According to DFT-PBE, lead-site aluminum in Ag₅Pb₂O₆ (No. 162) (with 25% aluminum) has a density of states within about 0.4 eV of the Fermi energy of 0.083 states/eV per atom.
According to DFT-PBE, TaMoN₂ (No. 164) has a density of states within about 0.4 eV of the Fermi energy of 0.378 states/eV per atom.
At the DFT-PBE level, a neutral V vacancy in VGe3 (Pm-3n) (32-atom cell) shows a density of states within about 0.4 eV of the Fermi energy of 0.616 states/eV per atom, a near-EF spin polarization of -6.50 %, a total magnetic moment per cell of 11.2 μ_B and a maximum local spin moment of 1.767 μ_B.
At the DFT-PBEsol level, ordered Mo₀.₅W₀.₅N (No. 156) shows a density of states within about 0.4 eV of the Fermi energy of 0.391 states/eV per atom.
At the SCAN level, Ti₂CrN₃ (No. 71) shows a density of states within about 0.4 eV of the Fermi energy of 0.358 states/eV per atom, a near-EF spin polarization of -17.23 % and a maximum local spin moment of 2.420 μ_B.
According to DFT-PBE, W₂MoGeSi₅ (No. 8) has a density of states within about 0.4 eV of the Fermi energy of 0.158 states/eV per atom.
According to rSCAN, BaCuRuAs2 (I-4m2) has a density of states within about 0.4 eV of the Fermi energy of 0.719 states/eV per atom.
According to DFT-PBE, PbSiGe2 (P3m1) (remark: doubtful) has a density of states within about 0.4 eV of the Fermi energy of 0.117 states/eV per atom.